First-principles data

an isolated pair of neutral Rb and Nb atoms (lowest electronic state found, the interaction energy over the bare nuclei's repulsion) was studied in scalar-relativistic r2SCAN (remark: not checked against measurements), where its φ(r = 1.3 Å) equals 0.00357, its φ(r = 1.4 Å) equals 0.00258, its φ(r = 1.5 Å) equals 0.00187, its φ(r = 1.6 Å) equals 0.00134, its φ(r = 1.8 Å) equals 0.000674 and its φ(r = 2 Å) equals 0.000331.
one Ag atom on free-standing monolayer h-BN with a single B vacancy, at 4% biaxial tension (where it lands) was studied in r2SCAN+rVV10, where its Bader effective charge of Ag, positive for electron loss equals 0.80 e, its μ_Ag (Hirshfeld) equals 0.51 μB, its total spin magnetic moment equals 2 μB and its nearest-neighbor Ag–N distance equals 2.07 angstrom.
outward diffusion of N at the Si-terminated MnP-type RhSi(011) surface (axes b < a < c, 1.3 N atoms/nm², from its most stable site up to 2.15 Å deep to that on the surface) was studied in r2SCAN+rVV10 + harmonic transition-state theory on rescaled rev-vdW-DF2 geometries and vibrations (remark: not checked against measurements), where its rate constant at 200 °C expressed as log₁₀(k/s⁻¹) equals 6.1, its rate constant at 300 °C expressed as log₁₀(k/s⁻¹) equals 7.3 and its rate constant at 400 °C expressed as log₁₀(k/s⁻¹) equals 8.2.
Si on P's site in zinc-blende GaP in F-43m (charge -1, no free-carrier scattering, 1e20 defects/cm³) was studied in PBEsol (partly with r2SCAN force constants) + T-matrix and Boltzmann transport (remark: the same calculation in r2SCAN missed its lab check on dopants that give free carriers; the defect's scattering is probably a little low), where its κ_lat(200 K) equals 127 W/(m K), its κ_lat(400 K) equals 56.9 W/(m K) and its κ_lat(600 K) equals 34.7 W/(m K).
Within ωB97M-V//ωB97X-D3(BJ), gaseous IrOI2 (name: diiodooxoiridium) is found to have an anion relaxation energy (E_relaxed − E_neutral geometry) of -0.51 eV.
Interstitial cobalt (Co_i) diffusion in AlTa2C in P63/mmc was studied in r²SCAN (remark: not checked against measurements), where its migration barrier within the (001) plane equals 0.73 eV, its upper-bound activation energy for migration in three dimensions equals 6.44 eV and its E_sol of Co at the highest saddle point (μ_Co = E_bulk) equals 1.56 eV.
the reaction CH3* → CH2* + H* on Ir(211) was studied in RPBE//rev-vdW-DF2 (remark: not checked against measurements), where its Δ_rE for separately adsorbed species equals -0.40 eV.
Within transition-state theory with Eckart tunneling on ωB97M-V//ωB97X-D3(BJ), the gas-phase oxidative addition Ni(CO)3 + CH3OH → NiH(CH3O)(CO)3 (remark: this method missed its lab check on rates; a far lower saddle may exist; may be far slower at low pressure) is found to have a log10 k at 100 °C (high-pressure limit, k in cm³ molecule⁻¹ s⁻¹) of -37.9, a log10 k at 200 °C (high-pressure limit, k in cm³ molecule⁻¹ s⁻¹) of -32.7, a log10 k at 300 °C (high-pressure limit, k in cm³ molecule⁻¹ s⁻¹) of -29.3 and a log10 k at 400 °C (high-pressure limit, k in cm³ molecule⁻¹ s⁻¹) of -26.9.
electron-impact dissociative attachment of AlCl2Br gas forming AlClBr and Cl⁻ was studied in ωB97M-V//ωB97X-D3(BJ) (remark: not checked against measurements), where its reaction threshold energy from thermochemistry at 0 K equals 1.39 eV.
A substitutional chromium atom in alpha-germanium (net spin 3 μB at charge -1 and 4 μB at charge -2) was studied in DD-r2SCAN (remark: the carrier changes its orbital on the way; one charge would lose its carrier to a band; this level is far from its measurements; from an extrapolated curve; such barriers missed their lab check, and real ones can be far lower), where its classical e⁻ capture barrier (CCD curve crossing, q_initial = -1) equals 0.08 eV and its E_b,p (classical, CC diagram, q = -2 before capture) equals 1.02 eV.
Within LC-ωPBE-D3(BJ)/SMD//B3LYP-D4, aq. H2O2 oxidation of Ge(SiH3)(OH)2-SiH3 (Ge-Si bond, SiGe cluster model) (3 further explicit waters, etchant at 1 mol/L, an alternative to the lowest path found, multistep oxidation) (remark: this method missed its lab check; ωB97M-V's barriers for Ge and SiGe are far above those from measured etch rates) is found to have an activation free energy at 25 °C (largest rise from the reactants or any earlier minimum) of 126.1 kJ/mol.
Within PBEsol (partly with r2SCAN force constants) + T-matrix and Boltzmann transport, interstitial iron in wurtzite aluminum nitride in P63mc (charge +1, 3 unpaired electrons, no free-carrier scattering, 1e20 defects/cm³) (remark: the same calculation in r2SCAN missed its lab check on dopants that give free carriers; the defect's scattering is probably a little low; leaves out scattering by the defect's spin or reorientation) is found to have a mean defect scattering rate of 2 THz phonons of 1.2 ns⁻¹, a mean defect scattering rate of 3 THz phonons of 9.1 ns⁻¹, a mean defect scattering rate of 4 THz phonons of 69 ns⁻¹, a mean defect scattering rate of 6 THz phonons of 180 ns⁻¹, a mean defect scattering rate of 8 THz phonons of 120 ns⁻¹ and a mean defect scattering rate of 12 THz phonons of 120 ns⁻¹.